DFT results

## H interstitial defect in the vicinity of the nitrided SiO2/4H-SiC{0001} polar-face interface, C-face 4H-SiC(000-1) with nitrided SiO2, in the amorphous SiO2 1.2 Å from interface 2, coordinated to 1 N at charge +1 and 1 C at charge -1
r2SCAN results
remark: one site in one model; shallow levels aren't counted; probably a metastable form
stable charge state q at E_F = E_V (4H-SiC): 1 e
stable charge state at the CBM of 4H-SiC: -1 e